First-principles data

| Crystal | Space group | Method | Result |
|---|---|---|---|
| hexagonal Fe$_{5}$Si | P6$_{3}$/mmc, no. 194 | r2SCAN | net magnetic moment 2.07 μB/atom |
| CaBiO(PO4) | P21/c | HSE06 | computed band gap 5.39 eV |
| tetragonal Fe$_{5}$SiB$_{2}$ | I4/mcm, no. 140 | r2SCAN | magnetisation μ0M in r2SCAN 1.67 T; self-consistent anisotropy field in r2SCAN -0.7 T; self-consistent bound on the energy product in r2SCAN 0 kJ/m³; self-consistent magnetic hardness κ in r2SCAN 0.00 |
| monoclinic HfTi$_{4}$N (10$\bar{1}$) surface | C2/c, no. 15 | r2SCAN | surface energy 2.40 J/m2 |